DFT results

At the DFT-PBEsol level, the band of the symmetric N-H stretch of hydrogen-bonded NH2 bonded to Si (one mode per cell) at the reacting site after the step N-H* + Hf(NMe2)4 → N-Hf(NMe2)3* + HNMe2 on NH2/NH-terminated amorphous Si3N4 (4.3 NH2/nm², 4.3 NH/nm²) (cell area 1.2 nm²) (remark: not checked against measurements; one small patch, and a learned potential made the glass; the product may have lower forms; rough, from few k-points) shows an absolute IR intensity A per cell (E ∥ surface, both directions summed) of 130 km/mol.